DFT results

Task: estimate the r²SCAN+rVV10 result for amorphous Al61Zr31Hf8 oxide (remark: a learned potential made the glass; this method failed its lab check; its conductivities tend to be low).
Answer: Allen-Feldman thermal conductivity at 300 K 1.10 W m⁻¹ K⁻¹ and thermal diffusivity D at T = 300 K 0.440 mm²/s